Simulation summary

Q: What does r2SCAN+rVV10 give for LiTaO$_{2}$ [R$\bar{3}$m]?
A: The V/N is 9.3 Å³ per atom.

Task: estimate the r2SCAN result for Ba$_{4}$Al$_{6}$O$_{13}$ [P6$_{3}$mc].
Answer: formation energy from the elements -3.16 eV per atom

Task: estimate the r2SCAN result for Ca$_{3}$N$_{2}$ [Ia$\bar{3}$].
Answer: V/N 18.5 Å³ per atom

Task: estimate the r2SCAN result for PbSb$_{4}$Te$_{4}$ [P$\bar{3}$m1].
Answer: V/N 33.5 Å³ per atom

Task: estimate the HSE06, of the electrons alone, at long wavelengths result for SrLaZrTaO$_{4}$N$_{2}$ [Pc].
Answer: Δn 0.100 and refr. index 2.366

Q: What does r2SCAN+U give for Cr$_{4}$O$_{5}$S [P321]?
A: The calculated bandgap energy is 1.56 eV.

Task: estimate the r2SCAN result for Na4Ga3Ge3O12Cl [P-43n].
Answer: compression modulus 56 GPa

Task: estimate the r2SCAN, of the electrons alone, at long wavelengths result for PrHf$_{2}$F$_{11}$ [Ibam].
Answer: Δn 0.031 and refr. index 1.509